With r2SCAN meta-GGA, we obtain for Co1 Fe1 Ga1 Ir1 [F-43m] a K0 of 221 GPa. With r2SCAN meta-GGA, we obtain for Pd1 Y1 [Cmcm] a K0 of 89 GPa. With r2SCAN meta-GGA, we obtain for chalcopyrite CuGaS2 [I-42d] a K0 of 86 GPa. When it is measured, the bulk modulus is 96 GPa (gallite, isothermal, static compression). With r2SCAN meta-GGA, we obtain for In1 S2 Ta1 [P-6m2] a K0 of 58 GPa. Calculations on Ni2 Pd1 Sc4 [R-3m] with r2SCAN meta-GGA yield a K0 of 94 GPa. Calculations on As1 C2 Se1 Ti4 [P-6m2] with r2SCAN meta-GGA yield a K0 of 177 GPa. Calculations on Ca3 Nb1 O6 [R-3] with r2SCAN meta-GGA yield a K0 of 109 GPa. Calculations on Na2Mg(SeO4)2·2H2O [P-1] with r2SCAN meta-GGA yield a K0 of 46 GPa.